First-principles data

Formula; Space group; System; Theory; Remark; Result
Zn2SiGeP2Sb2; P1; 2 + 2 superlattice; DFT-PBEsol; -; average volume per atom 23 A^3/atom
Pd3AuIn; C2/c; -; DFT-HSE06; -; formation energy per atom -0.5 eV atom⁻¹
Sn2Sr3Ba3O2; R-3m, #166; 1 + 1 superlattice; DFT (LDA); -; formation energy per atom -1.8 eV atom⁻¹
chromium thiochloride (CrSCl); -; 2D sheet, two layers, parallel, Cl over Cl; rVV10; -; total magnetic moment per atom 1.0 μB/atom
GaAlS2Te; Pmm2, #25; 2 + 2 superlattice; DFT-PBEsol; -; bulk modulus 28 GPa
Cu6PtNi; I4mm, #107; 1 + 1 superlattice; DFT (LDA); -; electronic density of states near the Fermi level (within about 0.4 eV) 0.423 states/eV per atom
AlZrHf; C2/m, #12; 2 + 2 superlattice; DFT-r2SCAN; -; "density ρ 8.095 g/cm^3; average nearest-neighbour interatomic distance 2.965 Å; length of lattice vector a 15.31 Å; unit-cell edge length b 3.208 Å; lattice constant c 9.913 Å; cell angle beta (conventional cell) 90.02 degrees"
VCaSrO3; P2/m, #10; 1 + 1 superlattice; HSE12s; not the ground state; total magnetic moment per atom 0.5 μB/atom